Calculated properties

Q: What does PW91 give for Sn5Si3 in P3m1?
A: The volume per atom is 30.4 Å³/atom.

Task: estimate the HSE06 result for TiSrO3 in Imma.
Answer: calculated minimum direct band gap 3.292 eV
When TiSrO3 (cubic perovskite) is measured, the smallest direct gap is 3.75 eV (298 K, Gamma-Gamma).